Calculated properties

At the DFT-LDA level, AuPd2Sn in P4/mmm shows a density of states within about 0.2 eV of the Fermi level of 0.607 states/eV per atom and a mean Fermi velocity of 4.592 10⁵ m/s.

According to r2SCAN+rVV10, NiTa7 in P4/mmm (constrained to the TiTa7 lattice) has a density of states within about 0.2 eV of the Fermi level of 0.749 states/eV per atom.

At the SG4 level, La2AsTe in R-3m shows a density of states within about 0.2 eV of the Fermi level of 0.424 states/eV per atom, a mean Fermi velocity of 5.667 10⁵ m/s, a Drude plasma energy (mean over directions) of 3.752 eV, a Drude plasma energy (in the basal plane) of 3.951 eV, a Drude plasma energy (along c) of 3.319 eV and a resistivity times mean free path, ρλ (mean over directions) of 21.85 10⁻¹⁶ Ω m².

At the LAK level, YNiAl in P-62m shows a density of states within about 0.2 eV of the Fermi level of 0.770 states/eV per atom.

At the r2SCAN meta-GGA level, Al2Ru5Ta2Ti in P4/mmm shows a density of states within about 0.2 eV of the Fermi level of 0.273 states/eV per atom.

According to r2SCAN+SOC, Hf3ScZr2 in P-62m has a density of states within about 0.2 eV of the Fermi level of 0.639 states/eV per atom.

At the DFT (PBEsol) level, FeNiPt2 in P4/mmm (uniaxial strain ∥ [001]: -2.25%) shows a density of states within about 0.2 eV of the Fermi level of 0.877 states/eV per atom, a mean Fermi velocity of 3.269 10⁵ m/s, a spin polarisation near the Fermi level of -55.43 %, a largest spin moment on one atom of 3.159 μB, an energy relative to the unstrained cell of 4.018 meV/atom and a uniaxial stress, positive in tension of -4.175 GPa.

At the DFT (PBEsol) level, Ag2La2O5 in C2/m shows a density of states within about 0.2 eV of the Fermi level of 0.281 states/eV per atom, a shear modulus (Hill average) of 40.69 GPa, a Young's modulus (Hill average) of 108.7 GPa, a Poisson's ratio (Hill average) of 0.336, a longitudinal speed of sound in a polycrystal of 4.810 km/s and a transverse speed of sound in a polycrystal of 2.389 km/s.